When AlIrTiMg in F-43m, cubic is calculated with DFT (PBEsol), the hole mass (harmonic mean over directions) is 0.835 m_e, the shear modulus (Hill average) is 76.45 GPa, the Young's modulus (Hill average) is 197.8 GPa, the elastic constant C11 is 209.1 GPa and the elastic constant C12 is 134.7 GPa.

We ran PBEsol+D3 on ZnMgO2 in Cm, monoclinic (-1.6% biaxial strain in the (001) plane) (remark: doubtful) and found that its hole mass (harmonic mean over directions) is 0.902 m_e.

When CdNa2Br4 in Cmmm, orthorhombic (-2.25% uniaxial strain along [001], other dimensions held) is calculated with mTASK (remark: doubtful), the hole mass (harmonic mean over directions) is 1.716 m_e.

We ran r2SCAN+D3(BJ)-ATM on In4SnTe4 in Pa-3 and found that its hole mass (harmonic mean over directions) is 0.285 m_e.

We ran PBEsol+U on GaCuCl4 in I-4, tetragonal (remark: doubtful) and found that its hole mass (harmonic mean over directions) is 2.786 m_e.

When Al2Ga3P4As in R3m, rhombohedral (on the lattice of Ga3Al2P4Sb) is calculated with DFT (PBEsol), the hole mass (harmonic mean over directions) is 0.213 m_e.

When AlGa2N2P in Imm2, orthorhombic is calculated with GAM, the hole mass (harmonic mean over directions) is 0.521 m_e, the shear modulus (Hill average) is 81.51 GPa, the Young's modulus (Hill average) is 198.9 GPa, the median energy of the optical transitions is 5.822 eV and the Poisson's ratio (Hill average) is 0.220.

When tetragonal scheelite VBiO4 (-3% uniaxial strain along [001], other dimensions held) is calculated with r2SCAN meta-GGA, the hole mass (harmonic mean over directions) is 1.079 m_e, the energy relative to the unstrained cell is 7.141 meV/atom and the uniaxial stress, positive in tension is -6.213 GPa.

We ran r2SCAN meta-GGA on PdZrHfS6 in P1, triclinic (-1% biaxial strain in the (010) plane) (remark: doubtful) and found that its hole mass (harmonic mean over directions) is 1.115 m_e.

We ran r2SCAN meta-GGA on In2CoS4 in I-4, tetragonal and found that its hole mass (harmonic mean over directions) is 1.157 m_e and its largest spin moment on one atom is 2.353 μB.

When KIn3P2Te2 in P-4m2 is calculated with DFT (PBEsol) (remark: doubtful: the gap is so narrow that the bands may be inverted), the hole mass (harmonic mean over directions) is 0.872 m_e.

When MgPb5Se3Te3 in P3m1, trigonal is calculated with DFT (PBEsol) (remark: doubtful: the gap is so narrow that the bands may be inverted), the hole mass (harmonic mean over directions) is 0.131 m_e.

When FrRb2TaTe4 in P-42m (P222 order with 67% unlike pairs) is calculated with r2SCAN meta-GGA, the hole mass (harmonic mean over directions) is 1.007 m_e and the energy relative to the I-42m order is 7.153 meV/atom.

When In3AlP3Sb in Pm is calculated with r2SCAN meta-GGA (remark: doubtful: the gap is so narrow that the bands may be inverted), the hole mass (harmonic mean over directions) is 0.153 m_e.

We ran r2SCAN+rVV10 on AlBNP in C2/m, monoclinic and found that its hole mass (harmonic mean over directions) is 0.710 m_e.

We ran DFT-LDA on Rb2K2CdBi2 in R-3m (remark: doubtful: the gap is so narrow that the bands may be inverted) and found that its hole mass (harmonic mean over directions) is 1.165 m_e.

We ran rVV10 on CAsF5N2OTe2 in P21/c, monoclinic (remark: doubtful) and found that its hole mass (harmonic mean over directions) is 2.843 m_e.

When anatase TiO2 in I41/amd is calculated with r2SCAN+D3(BJ), the hole mass (harmonic mean over directions) is 1.458 m_e. Measurements on it find a hole mass of 0.8 m_e (anatase).

When CH7Al3O in P-1 (on the lattice of CH7Ga3O) is calculated with rVV10, the hole mass (harmonic mean over directions) is 1.099 m_e.

We ran DFT (PBEsol) on CsY2F7 in Cmmm and found that its hole mass (harmonic mean over directions) is 2.771 m_e.

We ran rVV10 on C16H4Br4N4 in P-1, triclinic (+3.6% biaxial strain in the (100) plane) (remark: doubtful) and found that its hole mass (harmonic mean over directions) is 1.743 m_e.

We ran DFT (PBEsol) on RbFr3BrCl3 in Amm2, orthorhombic (remark: doubtful) and found that its hole mass (harmonic mean over directions) is 1.402 m_e.

We ran PBEsol+D3(BJ) on Cd5PbS3Se3 in P3m1 and found that its hole mass (harmonic mean over directions) is 0.388 m_e.

We ran DFT (PBEsol) on MgCaRb2Sb2 in I4mm, tetragonal (remark: doubtful) and found that its hole mass (harmonic mean over directions) is 1.453 m_e.

We ran r2SCAN meta-GGA on ZnPb5Se5Te in P3, trigonal and found that its hole mass (harmonic mean over directions) is 0.339 m_e.

When CdAgPS4 in I-4, tetragonal is calculated with TASK, the hole mass (harmonic mean over directions) is 0.854 m_e.

When C7H5Cl2NO2 in P-1, triclinic is calculated with rVV10, the hole mass (harmonic mean over directions) is 4.017 m_e, the shear modulus (Hill average) is 5.37 GPa, the Young's modulus (Hill average) is 14.26 GPa and the Poisson's ratio (Hill average) is 0.329.

We ran rVV10 on C6H4Br2O2S in Pc, monoclinic (+2% biaxial strain in the (001) plane) (remark: doubtful) and found that its hole mass (harmonic mean over directions) is 4.007 m_e.

We ran DFT (PBEsol) on InAlWO6 in P-31c (+2.4% biaxial strain in the (11-20) plane, other dimensions held) (remark: doubtful) and found that its hole mass (harmonic mean over directions) is 2.020 m_e.

We ran r2SCAN meta-GGA on C4Si in R3m, rhombohedral (+1.2% uniaxial strain along [0001]) and found that its hole mass (harmonic mean over directions) is 0.517 m_e, its energy relative to the unstrained cell is 2.789 meV/atom and its uniaxial stress, positive in tension is 9.909 GPa.

We ran AK13 on SeOI2 in P21/m, monoclinic (on the lattice of SOI2) and found that its hole mass (harmonic mean over directions) is 0.541 m_e.

We ran rVV10 on C8H6Se2 in P21/c, monoclinic and found that its hole mass (harmonic mean over directions) is 2.397 m_e.